First-principles data

| Compound | Case | Functional | P 3p weight in the excess-electron MO of the rearranged anion [%] | H 1s weight in the excess-electron MO of the rearranged anion [%] | B 2p weight in the excess-electron MO of the rearranged anion [%] | P 3s weight in the excess-electron MO of the rearranged anion [%] | r_rms of the excess-electron orbital (rearranged anion) [Å] |
|---|---|---|---|---|---|---|---|
| gaseous BH2(PH3) | name: dihydrido(phosphine)boron | ωB97M-V//ωB97X-D3(BJ) | 74 | 10 | 8 | 5 | 1.8 |